Ag cluster with 6 atoms on H-covered Si(111), at one H per top Si atom, lowest heaped or upright form by r2SCAN+rVV10 -> minimum Ag-Ag interatomic distance in the cluster 2.67 Å, nearest-neighbour distance to surface H 1.92 Å, Q_Bader of the cluster 0.13 e, m_s of the cluster (Hirshfeld, net) 0.0 Bohr magnetons, adhesion energy from a single-point free-cluster reference at the supported geometry (positive if bound) 1.73 eV
3-atom Ag cluster on clean Ge(100), p(2×2) asymmetric-dimer reconstruction, lowest heaped or upright form by r2SCAN+rVV10 (remark: may include a change of the surface itself; an atom lies within the surface) -> minimum Ag-Ag interatomic distance in the cluster 2.69 Å, nearest-neighbour distance to surface Ge 2.50 Å, Q_Bader of the cluster 0.16 e, m_s of the cluster (Hirshfeld, net) 0.0 Bohr magnetons, adhesion energy from a single-point free-cluster reference at the supported geometry (positive if bound) 4.22 eV
adsorbed Ag5 cluster on otherwise adsorbate-free wurtzite ZnO(10-10), lowest heaped or upright form by r2SCAN+rVV10 (remark: the heaped form may be barely stable, or a saddle) -> minimum Ag-Ag interatomic distance in the cluster 2.63 Å, nearest-neighbour distance to surface O 2.24 Å, Q_Bader of the cluster 0.69 e, m_s of the cluster (Hirshfeld, net) 0.1 Bohr magnetons, adhesion energy from a single-point free-cluster reference at the supported geometry (positive if bound) 4.47 eV
Ag_5 cluster on the bare WC(0001) surface with W as the outermost layer, lowest flat-lying form by r2SCAN+rVV10 -> minimum Ag-Ag interatomic distance in the cluster 2.83 Å, nearest-neighbour distance to surface W 2.74 Å, Q_Bader of the cluster -1.15 e, m_s of the cluster (Hirshfeld, net) 0.0 Bohr magnetons, adhesion energy from a single-point free-cluster reference at the supported geometry (positive if bound) 9.12 eV
2-atom Ag nucleus on a Cu(100) substrate, lowest flat-lying form by r2SCAN+rVV10 -> minimum Ag-Ag interatomic distance in the cluster 2.75 Å, nearest-neighbour distance to surface Cu 2.57 Å, Q_Bader of the cluster -0.13 e, m_s of the cluster (Hirshfeld, net) 0.0 Bohr magnetons, adhesion energy from a single-point free-cluster reference at the supported geometry (positive if bound) 4.25 eV
Ag_2 on the (101) surface of α-cristobalite SiO2 bearing 4.9 F atoms per nm², lowest flat-lying form by r2SCAN+rVV10 -> minimum Ag-Ag interatomic distance in the cluster 2.53 Å, nearest-neighbour distance to surface F 2.70 Å, Q_Bader of the cluster 0.09 e, m_s of the cluster (Hirshfeld, net) 0.0 Bohr magnetons, adhesion energy from a single-point free-cluster reference at the supported geometry (positive if bound) 0.48 eV
5-atom Ag nucleus on a Ta(110) substrate, lowest heaped or upright form by r2SCAN+rVV10 -> minimum Ag-Ag interatomic distance in the cluster 2.71 Å, nearest-neighbour distance to surface Ta 2.73 Å, Q_Bader of the cluster -1.54 e, m_s of the cluster (Hirshfeld, net) 0.0 Bohr magnetons, adhesion energy from a single-point free-cluster reference at the supported geometry (positive if bound) 10.09 eV
clean InP(110) surface with an adsorbed Ag_2 cluster, lowest flat-lying form by r2SCAN+rVV10 -> minimum Ag-Ag interatomic distance in the cluster 2.66 Å, nearest-neighbour distance to surface P 2.45 Å, Q_Bader of the cluster 0.11 e, m_s of the cluster (Hirshfeld, net) 0.0 Bohr magnetons, adhesion energy from a single-point free-cluster reference at the supported geometry (positive if bound) 3.21 eV
a 5-atom Ag cluster on Ti(0001), lowest heaped or upright form by PBEsol (remark: the program warned about an electronic state; the slab's magnetism may be an artefact) -> minimum Ag-Ag interatomic distance in the cluster 2.77 Å, nearest-neighbour distance to surface Ti 2.67 Å, m_s of the cluster (Hirshfeld, net) 0.0 Bohr magnetons, adhesion energy from a single-point free-cluster reference at the supported geometry (positive if bound) 9.35 eV
3-atom Ag nucleus on a Ru(0001) substrate, lowest heaped or upright form by r2SCAN+rVV10 (remark: the program warned about an electronic state; the heaped form may be barely stable, or a saddle) -> minimum Ag-Ag interatomic distance in the cluster 2.66 Å, nearest-neighbour distance to surface Ru 2.73 Å, Q_Bader of the cluster 0.01 e, m_s of the cluster (Hirshfeld, net) 0.0 Bohr magnetons, adhesion energy from a single-point free-cluster reference at the supported geometry (positive if bound) 5.06 eV
clean MgO(100) surface with an adsorbed Ag_6 cluster, lowest heaped or upright form by r2SCAN+rVV10 -> minimum Ag-Ag interatomic distance in the cluster 2.64 Å, nearest-neighbour distance to surface O 2.45 Å, Q_Bader of the cluster -0.32 e, m_s of the cluster (Hirshfeld, net) 0.0 Bohr magnetons, adhesion energy from a single-point free-cluster reference at the supported geometry (positive if bound) 2.46 eV
cluster of 6 Ag atoms on a WS2 monolayer, lowest flat-lying form by r2SCAN+rVV10 (remark: the flat form isn't level) -> minimum Ag-Ag interatomic distance in the cluster 2.66 Å, nearest-neighbour distance to surface S 2.57 Å, Q_Bader of the cluster 0.32 e, m_s of the cluster (Hirshfeld, net) 0.0 Bohr magnetons, adhesion energy from a single-point free-cluster reference at the supported geometry (positive if bound) 2.03 eV